When B<sub>2</sub>NP in P-4m2, No. 115 ((001)-plane biaxial strain: -1.5%) is calculated with GFN1-xTB (tight binding), the calculated E<sub>g</sub> (direct) is 3.120 eV.